{"compound": "TiFe₃B₄", "space_group": "Cmcm", "method": "GGA-PBE", "atomic volume [Å3/atom]": 8.6}